PBE+D4 gives a two-dimensional (2D) nanosheet of AlN2P a CBM effective mass of 0.31 mₑ.

PBE predicts that tetragonal HfO8Si2Ti in I-4m2, tetragonal (-2.4% biaxial strain in the (001) plane) has a (001) out-of-plane strain of 1.932 %.

PBE predicts that Cd6B2C3O3 in Pmm2 has an E_f of 0.1 eV/atom.

EAM (force field) predicts that Zr2FePt3 in R-3m (+5.4% shear strain between [0001] and [1-100]) has a strain-induced change in total energy of 7.726 meV/atom and a tangential stress of 2.682 GPa.

LDA gives monoclinic C2N3Nb2W3 in Pm, monoclinic (+3% biaxial strain in the (010) plane) a unit-cell parameter a of 5.174 angstrom, a unit-cell parameter b of 2.786 angstrom, a c of 7.901 angstrom, a density of 12.39 g/cm3, an avg. NN distance rNN of 2.201 angstrom and a minimum first-shell distance around N of 2.180 angstrom.

PBEsol gives monoclinic BaCd4Sb4Sr in P2/m, monoclinic (on the lattice of BaCaCd4Sb4) a DOS within ~0.2 eV of EF of 0.033 states/eV per atom.

PBEsol predicts that a sheet of NiBrI (on the lattice of NiClI) (remark: doubtful) has an electron work function of 4.7 eV.

GFN1-xTB (tight binding) gives monoclinic AlGaIn2N4 in Cm, monoclinic (+2.25% uniaxial strain along [100], other dimensions held) a strain-induced change in total energy of 3.255 meV/atom and an axial stress under uniaxial loading (tensile positive) of 3.162 GPa.